Computed values

When Niᵢ in hafnium oxide [Pca2₁, #29] is calculated with r²SCAN with HSE06 band edges (remark: further charges may be stable), the number of unpaired electrons (q = +4) is 0.00, the number of unpaired electrons (q = +3) is 1, the number of unpaired electrons (q = +2) is 2, the number of unpaired electrons (q = +1) is 1, the number of unpaired electrons (q = 0) is 0.00 and the number of unpaired electrons (q = -2) is 0.00.